With collision-limit rate theory on CCSD(T)//ωB97X-D3(BJ), we obtain for the homogeneous gas-phase protolytic reaction between ScCl3 and CH3OH producing Sc(CH3O)Cl2 and HCl (remark: the same calculation in ωB97M-V missed its lab check on rates; no saddle was found, and the real rate may be far lower; the pair may be trapped as a complex) an upper limit to log₁₀ k at 100 °C (high-pressure limit, k in cm³ molecule⁻¹ s⁻¹) of -10.7, an upper limit to log₁₀ k at 200 °C (high-pressure limit, k in cm³ molecule⁻¹ s⁻¹) of -10.4, an upper limit to log₁₀ k at 300 °C (high-pressure limit, k in cm³ molecule⁻¹ s⁻¹) of -10.3 and an upper limit to log₁₀ k at 400 °C (high-pressure limit, k in cm³ molecule⁻¹ s⁻¹) of -10.2.

Calculations on the gas-phase ligand exchange Nb(CH3)F4 + Al(CH3)3 → Nb(CH3)2F3 + Al(CH3)2F with collision theory for hard spheres 5 Å across (remark: not checked against measurements; no saddle was found, and the real rate may be far lower) yield an upper limit to log₁₀ k at 100 °C (high-pressure limit, k in cm³ molecule⁻¹ s⁻¹) of -9.5, an upper limit to log₁₀ k at 200 °C (high-pressure limit, k in cm³ molecule⁻¹ s⁻¹) of -9.5, an upper limit to log₁₀ k at 300 °C (high-pressure limit, k in cm³ molecule⁻¹ s⁻¹) of -9.4 and an upper limit to log₁₀ k at 400 °C (high-pressure limit, k in cm³ molecule⁻¹ s⁻¹) of -9.4.

Calculations on the gas-phase ligand exchange Ti(C2H5)2F2 + Zn(C2H5)2 → Ti(C2H5)3F + Zn(C2H5)F with collision-limit rate theory on PBE0-D3(BJ)//ωB97X-D3(BJ) (remark: not checked against measurements; no saddle was found, and the real rate may be far lower) yield an upper limit to log₁₀ k at 100 °C (high-pressure limit, k in cm³ molecule⁻¹ s⁻¹) of -24.4, an upper limit to log₁₀ k at 200 °C (high-pressure limit, k in cm³ molecule⁻¹ s⁻¹) of -21.2, an upper limit to log₁₀ k at 300 °C (high-pressure limit, k in cm³ molecule⁻¹ s⁻¹) of -19.1 and an upper limit to log₁₀ k at 400 °C (high-pressure limit, k in cm³ molecule⁻¹ s⁻¹) of -17.6.

With collision-limit rate theory on PBE0-D3(BJ)//ωB97X-D3(BJ), we obtain for the homogeneous gas-phase protolytic reaction between In(OH)F2 and H2O producing In(OH)2F and HF (remark: the same calculation in ωB97M-V missed its lab check on rates; no saddle was found, and the real rate may be far lower) an upper limit to log₁₀ k at 100 °C (high-pressure limit, k in cm³ molecule⁻¹ s⁻¹) of -12.9, an upper limit to log₁₀ k at 200 °C (high-pressure limit, k in cm³ molecule⁻¹ s⁻¹) of -12.3, an upper limit to log₁₀ k at 300 °C (high-pressure limit, k in cm³ molecule⁻¹ s⁻¹) of -11.8 and an upper limit to log₁₀ k at 400 °C (high-pressure limit, k in cm³ molecule⁻¹ s⁻¹) of -11.4.

With collision-limit rate theory on r2SCAN-D4//ωB97X-D3(BJ), we obtain for the homogeneous gas-phase protolytic reaction between HfH3Cl and H2 producing HfH4 and HCl (remark: the same calculation in ωB97M-V missed its lab check on rates; no saddle was found, and the real rate may be far lower) an upper limit to log₁₀ k at 100 °C (high-pressure limit, k in cm³ molecule⁻¹ s⁻¹) of -40.0, an upper limit to log₁₀ k at 200 °C (high-pressure limit, k in cm³ molecule⁻¹ s⁻¹) of -33.4, an upper limit to log₁₀ k at 300 °C (high-pressure limit, k in cm³ molecule⁻¹ s⁻¹) of -29.1 and an upper limit to log₁₀ k at 400 °C (high-pressure limit, k in cm³ molecule⁻¹ s⁻¹) of -26.1.

With collision-limit rate theory on ωB97M-V//ωB97X-D3(BJ), we obtain for the homogeneous gas-phase protolytic reaction between ScBr3 and H2O2 producing Sc(OOH)Br2 and HBr (remark: this method missed its lab check on rates; no saddle was found, and the real rate may be far lower) an upper limit to log₁₀ k at 100 °C (high-pressure limit, k in cm³ molecule⁻¹ s⁻¹) of -9.4, an upper limit to log₁₀ k at 200 °C (high-pressure limit, k in cm³ molecule⁻¹ s⁻¹) of -9.4, an upper limit to log₁₀ k at 300 °C (high-pressure limit, k in cm³ molecule⁻¹ s⁻¹) of -9.3 and an upper limit to log₁₀ k at 400 °C (high-pressure limit, k in cm³ molecule⁻¹ s⁻¹) of -9.3.

Calculations on the gas-phase protolysis Co(Me-amd)2 + HCOOH → Co(Me-amd)(HCOO) + HMe-amd (HMe-amd: N,N'-dimethylacetamidine, Me-amd: N,N'-dimethylacetamidinate) with collision theory for hard spheres 5 Å across (remark: not checked against measurements; no saddle was found, and the real rate may be far lower) yield an upper limit to log₁₀ k at 100 °C (high-pressure limit, k in cm³ molecule⁻¹ s⁻¹) of -9.4, an upper limit to log₁₀ k at 200 °C (high-pressure limit, k in cm³ molecule⁻¹ s⁻¹) of -9.4, an upper limit to log₁₀ k at 300 °C (high-pressure limit, k in cm³ molecule⁻¹ s⁻¹) of -9.4 and an upper limit to log₁₀ k at 400 °C (high-pressure limit, k in cm³ molecule⁻¹ s⁻¹) of -9.3.

With collision-limit rate theory on r2SCAN-D4//ωB97X-D3(BJ), we obtain for the gas-phase protolysis ScClF2 + HF → ScF3 + HCl (remark: the same calculation in ωB97M-V missed its lab check on rates; no saddle was found, and the real rate may be far lower) an upper limit to log₁₀ k at 100 °C (high-pressure limit, k in cm³ molecule⁻¹ s⁻¹) of -9.3, an upper limit to log₁₀ k at 200 °C (high-pressure limit, k in cm³ molecule⁻¹ s⁻¹) of -9.2, an upper limit to log₁₀ k at 300 °C (high-pressure limit, k in cm³ molecule⁻¹ s⁻¹) of -9.2 and an upper limit to log₁₀ k at 400 °C (high-pressure limit, k in cm³ molecule⁻¹ s⁻¹) of -9.2.

Calculations on the gas-phase ligand exchange Rh(hfac)(CO)2 + SiH3N(CH3)2 → Rh(N(CH3)2)(CO)2 + SiH3OC(CF3)(CHC(CF3)(O)) (hfac: hexafluoroacetylacetonate) with collision-limit rate theory on r2SCAN-D4//ωB97X-D3(BJ) (remark: not checked against measurements; no saddle was found, and the real rate may be far lower) yield an upper limit to log₁₀ k at 100 °C (high-pressure limit, k in cm³ molecule⁻¹ s⁻¹) of -27.5, an upper limit to log₁₀ k at 200 °C (high-pressure limit, k in cm³ molecule⁻¹ s⁻¹) of -23.4, an upper limit to log₁₀ k at 300 °C (high-pressure limit, k in cm³ molecule⁻¹ s⁻¹) of -20.8 and an upper limit to log₁₀ k at 400 °C (high-pressure limit, k in cm³ molecule⁻¹ s⁻¹) of -18.9.